a dielectric-dependent hybrid+SOC gives β-Al0.25In0.25Ga1.5O3/β-Al1.5In0.25Ga0.25O3 on β-Al1.5In0.25Ga0.25O3(010) (remark: this method failed a lab check: barrier for holes) an E_v(β-Al₀.₂₅In₀.₂₅Ga₁.₅O₃) - E_v(β-Al₁.₅In₀.₂₅Ga₀.₂₅O₃) of 0.262 eV. HSE06+SOC predicts that the GaP₁₋ₓSbₓ (x = 0.6875)/Ge₁₋ₓSnₓ (x = 0.125) interface on a (110) In₀.₂₅Ga₀.₇₅As substrate has an E_v(GaP₀.₃₁₂₅Sb₀.₆₈₇₅) - E_v(Ge₀.₈₇₅Sn₀.₁₂₅) of -0.114 eV, a calculated band gap of GaP₀.₃₁₂₅Sb₀.₆₈₇₅ of 0.737 eV and a calculated band gap of Ge₀.₈₇₅Sn₀.₁₂₅ of 0.268 eV. a dielectric-dependent hybrid+SOC predicts that the PbTiO₃/NaTaₓSb₁₋ₓO₃ (x = 0.5) interface on a (001) Ba₀.₅Pb₀.₅TiO₃ substrate has an E_v(PbTiO₃) - E_v(NaTa₀.₅Sb₀.₅O₃) of 1.59 eV, a calculated band gap of PbTiO₃ of 2.42 eV and a calculated band gap of NaTa₀.₅Sb₀.₅O₃ of 4.85 eV. a dielectric-dependent hybrid+SOC gives the β-Al₀.₅In₀.₂₅Ga₁.₂₅O₃/β-Al₁.₂₅In₀.₂₅Ga₀.₅O₃ interface on a (2̄01) β-AlIn₀.₅Ga₀.₅O₃ substrate (remark: this method failed a lab check: barrier for holes) an E_v(β-Al₀.₅In₀.₂₅Ga₁.₂₅O₃) - E_v(β-Al₁.₂₅In₀.₂₅Ga₀.₅O₃) of 0.328 eV. HSE06+SOC predicts that the Ge/In₀.₁₈₇₅Al₀.₆₂₅Ga₀.₁₈₇₅P interface on a (110) Ge substrate has an E_v(Ge) - E_v(In₀.₁₈₇₅Al₀.₆₂₅Ga₀.₁₈₇₅P) of 1.32 eV, a calculated band gap of Ge of 0.716 eV and a calculated band gap of In₀.₁₈₇₅Al₀.₆₂₅Ga₀.₁₈₇₅P of 2.12 eV. HSE06+SOC gives Al0.125Ga0.875N/Al0.8125Ga0.1875N on GaN(0001) (remark: this method failed a lab check: barrier for holes) an E_v(Al₀.₁₂₅Ga₀.₈₇₅N) - E_v(Al₀.₈₁₂₅Ga₀.₁₈₇₅N) of 0.336 eV. a dielectric-dependent hybrid+SOC predicts that the β-(InₓGa₁₋ₓ)₂O₃ (x = 0.125)/β-(AlₓGa₁₋ₓ)₂O₃ (x = 0.125) interface on a (2̄01) β-Al₀.₂₅Ga₁.₇₅O₃ substrate (remark: this method failed a lab check: barrier for holes) has an E_v(β-In₀.₂₅Ga₁.₇₅O₃) - E_v(β-Al₀.₂₅Ga₁.₇₅O₃) of 0.160 eV. a dielectric-dependent hybrid+SOC predicts that the NaSbO₃/AgTaO₃ interface on a (001) CaTiO₃ substrate has an E_v(NaSbO₃) - E_v(AgTaO₃) of -1.87 eV, a calculated band gap of NaSbO₃ of 3.93 eV and a calculated band gap of AgTaO₃ of 2.93 eV. a dielectric-dependent hybrid+SOC gives the K₀.₅Na₀.₅Ta₀.₅Sb₀.₅O₃/PbTiO₃ interface on a (001) NdScO₃ substrate an E_v(K₀.₅Na₀.₅Ta₀.₅Sb₀.₅O₃) - E_v(PbTiO₃) of -1.56 eV, a calculated band gap of K₀.₅Na₀.₅Ta₀.₅Sb₀.₅O₃ of 4.92 eV and a calculated band gap of PbTiO₃ of 2.33 eV.